{"formula": "pyrite-type GeN2", "sg": "Pa-3", "case": "at 10 GPa", "xc": "DD-r2SCANH", "computed lowest direct band-gap energy E_dir [eV]": 5.125}
{"formula": "orthorhombic Cd3S2Te", "sg": "Imm2", "xc": "HISS", "computed lowest direct band-gap energy E_dir [eV]": 1.755}